When barium rhodium phosphide (BaRhP) (space group Cmce) is calculated with r2SCAN meta-GGA (remark: metallic, and in good metals electrons carry most of the heat), the bulk over shear modulus is 2.77, the longitudinal sound speed is 4.35 km/s, the transverse sound speed is 2.15 km/s, the mean sound speed is 2.41 km/s, the Debye temperature is 247 K and the minimum lattice thermal conductivity is 0.57 W/(m K).
When CaFeTeO6 (space group P312) is calculated with HSE06 hybrid DFT, the calculated band gap is 1.62 eV.
When actinium gallium fluoride (AcGaF6) (space group R-3m) is calculated with r2SCAN meta-GGA, the energy above hull is 1 meV/atom, the cohesive energy is 5.19 eV/atom, the density is 6.67 g/cm³ and the formation energy with spin-orbit coupling is -3.735 eV/atom.
When iron nitride (FeN4) (space group C2/m) is calculated with r2SCAN meta-GGA, the density is 3.96 g/cm³.
When rubidium potassium europium fluoride (Rb2KEuF6) (space group P21/c) is calculated with r2SCAN meta-GGA, the electrons per atom (filled shells, Eu 4f) is 6.1, the band centre from the valence band top (filled shells, Eu 4f) is -0.60 eV, the electrons per atom (filled shells, F 2p) is 5.7 and the band centre from the valence band top (filled shells, F 2p) is -2.52 eV.
When Ti8PdSn2 intermetallic (space group C2/m) is calculated with r2SCAN meta-GGA, the electrons per atom (filled shells, Ti 3d) is 2.9, the band centre from the Fermi level (filled shells, Ti 3d) is -1.32 eV, the electrons per atom (filled shells, Pd 4d) is 9.2, the band centre from the Fermi level (filled shells, Pd 4d) is -3.79 eV, the electrons per atom (filled shells, Sn 5s) is 1.4 and the band centre from the Fermi level (filled shells, Sn 5s) is -8.21 eV.
We ran r2SCAN meta-GGA on Sr2Mg12Au7 intermetallic (space group P-6) and found that its states at Fermi level with spin-orbit coupling is 0.43 per eV per atom.
When potassium actinium plutonium telluride (K3AcPu2Te6) (space group C2/m) is calculated with r2SCAN+rVV10, the mean Bader basin volume (K) is 22.6 Å³, the mean Bader basin volume (Ac) is 27.4 Å³, the mean Bader basin volume (Pu) is 23.8 Å³ and the mean Bader basin volume (Te) is 52.2 Å³.
We ran r2SCAN meta-GGA on calcium zinc silicide (Ca2ZnSi2) (space group C2/m) and found that its net magnetic moment is 0.05 μB/atom.
When BaMg2Ru2O7 (space group I4/mmm) is calculated with r2SCAN meta-GGA, the mean Bader basin volume (Ba) is 21.0 Å³, the mean Bader basin volume (Mg) is 4.4 Å³, the mean Bader basin volume (Ru) is 10.6 Å³ and the mean Bader basin volume (O) is 12.3 Å³.
When C8H6Br2O2 (space group P21/c) is calculated with r2SCAN+rVV10, the nearest neighbours (H–O) is 1.01 Å, the nearest neighbours (C–H) is 1.08 Å, the nearest neighbours (C–O) is 1.23 Å, the nearest neighbours (C–C) is 1.38 Å and the nearest neighbours (C–Br) is 1.95 Å.
When SrMg4In4 intermetallic (space group P42/nmc) is calculated with r2SCAN meta-GGA, the interband ε2 (0.5 eV) is 80, the interband ε2 (0.75 eV) is 62, the interband ε2 (1 eV) is 50, the interband ε2 (1.25 eV) is 49, the interband ε2 (1.5 eV) is 42 and the interband ε2 (2 eV) is 26.
We ran r2SCAN meta-GGA on ZrInAl2 intermetallic (space group P4/mmm) and found that its mean Bader basin volume (Zr) is 16.8 Å³, its mean Bader basin volume (In) is 23.5 Å³ and its mean Bader basin volume (Al) is 17.4 Å³.
When lithium thallium tin bromide (LiTlSn2Br6) (space group R3) is calculated with r2SCAN+rVV10, the mean Bader basin volume (Li) is 4.1 Å³, the mean Bader basin volume (Tl) is 32.9 Å³, the mean Bader basin volume (Sn) is 24.0 Å³ and the mean Bader basin volume (Br) is 39.6 Å³.
We ran r2SCAN meta-GGA on C13H10BrN3O (space group P-1) and found that its r2SCAN gap without the coupling is 3.35 eV.
We ran r2SCAN meta-GGA on ScZr3O (space group Pm-3m) and found that its field gradient Vzz (Sc) is 0.00 ×10²¹ V/m², its field gradient Vzz (Zr) is -1.63 ×10²¹ V/m², its field gradient's asymmetry (Zr) is 0.00, its quadrupole coupling size (Zr) is 6.92 MHz, its highest NQR line (Zr) is 2.08 MHz and its field gradient Vzz (O) is 0.00 ×10²¹ V/m².